{"compound": "CrMoO₆", "system": "two-dimensional structure", "method": "HSEsol", "theoretical bandgap [eV]": 2.45}
{"compound": "CuAu-ordered GaSb₀.₅As₀.₅", "space_group": "No. 115", "system": "-1.6% biaxial strain in the (110) plane", "method": "DFT-LDA", "remark": "without LO-TO splitting", "highest phonon wavenumber at q = 0 (without LO–TO splitting) [cm^-1]": 255}
{"compound": "Ag₂SeP", "space_group": "No. 166", "system": "at 2.5 GPa", "method": "DFT (PBEsol)", "volume [A^3/atom]": 17.9}
{"compound": "ordered PdIn₀.₅Al₁.₅", "space_group": "No. 42", "method": "MACE-MPA-0 (machine-learned potential)", "remark": "without LO-TO splitting", "highest phonon wavenumber at q = 0 (without LO–TO splitting) [cm^-1]": 265}
{"compound": "ordered GaP₀.₅As₀.₅", "space_group": "No. 31", "method": "PET-OMat-S (machine-learned potential)", "volume [A^3/atom]": 22.3}
{"compound": "Ti₂NbGe₆", "space_group": "No. 21", "system": "-1% biaxial strain in the (010) plane", "method": "DFT (r2SCAN)", "maximum distance from Ge to its first-shell neighbors [angstrom]": 2.881, "ε_⊥ (normal to the (010) plane) [%]": 0.437}
{"compound": "Ge₂SbAlS₅", "system": "two-dimensional structure, +1.6% biaxial strain in its plane", "method": "RPBE", "remark": "doubtful", "electron affinity (EA) [eV]": 4.13}
{"compound": "MnRu₆Al", "space_group": "No. 123", "method": "PET-OMat-S (machine-learned potential)", "remark": "without LO-TO splitting", "highest phonon wavenumber at q = 0 (without LO–TO splitting) [cm^-1]": 287}
{"compound": "HfTiNb₂Si₈", "space_group": "No. 44", "method": "MACE-MPA-0 (machine-learned potential)", "ΔE_f [eV per atom]": -0.50}
{"compound": "TaMo3S4Se4", "space_group": "P3m1", "method": "rev-vdW-DF2", "density of states within about 0.4 eV of the Fermi energy [states/eV per atom]": 0.201}
{"compound": "GaScO3", "space_group": "R32", "method": "DFT (r2SCAN)", "theoretical direct gap E_g,dir [eV]": 4.589}
{"compound": "WS₂", "space_group": "No. 194", "system": "-1% biaxial strain in the (0001) plane", "method": "GFN1-xTB (tight binding)", "lowest zone-centre optic mode frequency (negative when imaginary) [cm^-1]": 23.28}
{"compound": "MnFeCo₂Ni₄", "space_group": "No. 25", "system": "+2% uniaxial strain along [100]", "method": "DFT (PBEsol)", "magnetic moment [μB per atom]": 1.43}
{"compound": "Zr3Si3N8", "space_group": "R3", "system": "-1.2% biaxial strain in the (0001) plane", "method": "DFT (PBEsol)", "hole conductivity effective mass (directional harmonic mean) [mₑ]": 1.472, "elastic strain energy [meV atom⁻¹]": 4.004, "direction-averaged in-plane stress σ_ip (positive for tension) [GPa]": -4.237}
{"compound": "Sr₂NbZrO₆", "space_group": "No. 123", "method": "DFT-LDA", "density of states within about 0.2 eV of the Fermi energy [states/eV per atom]": 0.200}
{"compound": "TaNbAsP", "space_group": "Pmm2", "system": "+1.5% biaxial strain in the (001) plane", "method": "DFT (PBE)", "theoretical bandgap [eV]": 0.00}